Simulation summary

When Y2Zn2In3 (Cmcm) is calculated with r2SCAN, the enthalpy of formation is -0.46 eV per atom.

When Bi2Cd (I4/mmm, no. 139) is calculated with r2SCAN+rVV10, the enthalpy of formation is 0.17 eV per atom.

We ran r2SCAN on Pt2PdAl (Fmmm) and found that its R(450 nm) is 57 %, its R(550 nm) is 64 %, its R(633 nm) is 60 % and its R(650 nm) is 58 %.

We ran r2SCAN on Ca11GaP9 (Iba2, no. 45) and found that its Ga 4s PDOS per atom integrated over occupied states is 1.1, its VBM-referenced center of mass of the occupied Ga 4s partial DOS is -7.27 eV, its Ga 4p PDOS per atom integrated over occupied states is 2.1, its P 3p PDOS per atom integrated over occupied states is 4.7 and its VBM-referenced center of mass of the occupied P 3p partial DOS is -1.70 eV.

When C8H10Cl2MnN4O2 (C2/c, no. 15) is calculated with r2SCAN+rVV10, the stiffness coefficient c44 is 4.1 GPa, the stiffness coefficient c55 is 9.7 GPa, the stiffness coefficient c66 is 5.8 GPa, the stiffness coefficient c15 is -1.6 GPa, the stiffness coefficient c25 is -2.6 GPa and the stiffness coefficient c35 is 0.1 GPa.

When GaGe3Ni2 (C222_1, no. 20) is calculated with r2SCAN, the Ge 4s PDOS per atom integrated over occupied states is 1.4, the DOS-weighted average of E − E_F over occupied Ge 4s states is -8.91 eV, the Ge 4p PDOS per atom integrated over occupied states is 2.7 and the DOS-weighted average of E − E_F over occupied Ge 4p states is -4.33 eV.

We ran r2SCAN on GaNScTi2 (P4/mmm, no. 123) and found that its real permittivity ε′ at 633 nm is 13 and its optical dielectric constant (imaginary part, 633 nm) is 20.

We ran r2SCAN+U on Fe3(SO4)4·2H2O (P2_1/c, no. 14) and found that its bulk modulus is 57 GPa.

When HLaPb (Cmcm, no. 63) is calculated with HSE06, the theoretical band gap is 0.00 eV.

We ran r2SCAN+rVV10 on C10H8BrS8 (C2/c, no. 15) and found that its C–H nearest-neighbor distance is 1.09 Å, its C–C nearest-neighbor distance is 1.37 Å, its C–S nearest-neighbor distance is 1.72 Å and its H–Br nearest-neighbor distance is 2.66 Å.

We ran r2SCAN on Hf2Nb3Ge4 (Pnma) and found that its N(E_F) is 0.40 per eV per atom.

We ran r2SCAN on Fe12P7Tb2 (Pm, no. 6) and found that its Fe–P nearest-neighbor distance is 2.19 Å and its Tb–P nearest-neighbor distance is 2.82 Å.

We ran r2SCAN on Ca2Ge4Ir3Ru (P-4m2, no. 115) and found that its modulus of rigidity is 41.4 GPa, its modulus of elasticity in tension is 113 GPa, its Poisson's ratio is 0.37, its D_calc is 9.67 g/cm³, its inverse volume compressibility is 144 GPa and its universal elastic anisotropy (A_U) is 0.12.

When GaHfRh2 (Fm-3m, no. 225) is calculated with r2SCAN, the Rh 4d partial density of states at the Fermi level per eV per Rh atom is 0.81, the Hf 5d partial density of states at the Fermi level per eV per Hf atom is 0.46, the Ga 4s partial density of states at the Fermi level per eV per Ga atom is 0.026 and the Ga 4p partial density of states at the Fermi level per eV per Ga atom is 0.45.

When Ti3Nb3Ge2 (R32) is calculated with r2SCAN (remark: metallic, and in good metals electrons carry most of the heat), the ratio of bulk to shear moduli (K/G) is 2.67, the longitudinal speed of sound is 5.72 km s⁻¹, the shear sound velocity is 2.86 km s⁻¹, the average sound velocity is 3.21 km s⁻¹, the Debye temperature T_D is 375 K and the κ_min is 0.98 W/mK.

We ran r2SCAN+rVV10 on Ba8Cu2Ir (C2/m, no. 12) and found that its electric field gradient (EFG) V_zz at copper nuclei is 3.49 ×10²¹ V/m², its EFG asymmetry (Cu) is 0.39, its Cu quadrupolar coupling constant C_Q (absolute value) is 18.6 MHz and its highest Cu NQR frequency is 9.52 MHz.

When As2GdO2YZn2 (P4mm, no. 99) is calculated with HSE06, the theoretical direct gap E_g^dir is 1.78 eV.

When Cr(SH)S (Pnma) is calculated with r2SCAN shifted to the HSE06 gap, the n(0) is 2.80, the high-frequency dielectric constant is 7.82, the index of refraction at 589 nm is 3.35, the optical birefringence (λ → ∞) is 0.111, the birefringence at a wavelength of 589 nm is 0.113 and the direct optical absorption onset E_onset at 1 μm⁻¹ is 1.92 eV.

When C22H8F14N2O4 (P-1, no. 2) is calculated with r2SCAN+rVV10, the electric field gradient (EFG) V_zz at nitrogen nuclei is -7.34 ×10²¹ V/m², the EFG asymmetry (N) is 0.15, the N quadrupolar coupling constant C_Q (absolute value) is 3.63 MHz and the highest N NQR frequency is 2.85 MHz.

When SrCrIrP2 (I-4m2) is calculated with r2SCAN, the magnetization M is 0.00 μB per atom.

When Cs2Cu2S4Ti (P4_2/mcm, no. 132) is calculated with r2SCAN with spin–orbit coupling, the valence-band spin-splitting energy is 0.00 meV, the valence-band spin-splitting coefficient α is 0.00 eV Å, the CB spin splitting is 0.00 meV and the spin-splitting coefficient α_CB is 0.00 eV Å.

We ran r2SCAN on TaNb2C2 (R-3m) and found that its real permittivity ε′ at 633 nm is -0.14 and its optical dielectric constant (imaginary part, 633 nm) is 21.

We ran r2SCAN+U shifted to the HSE06 gap on Ce2Cl6Rb (C2/c, no. 15) and found that its refractive index n for 589 nm light polarised at 26° to the c axis is 1.68, its refractive index for 589 nm light polarised at an angle of 25° to the b-axis is 1.66 and its 589 nm refractive index along an indicatrix axis inclined at 5° to a is 1.69.

When InLa3Ru (P2_1/m, no. 11) is calculated with r2SCAN, the real permittivity ε′ at 633 nm is 0.34 and the optical dielectric constant (imaginary part, 633 nm) is 23.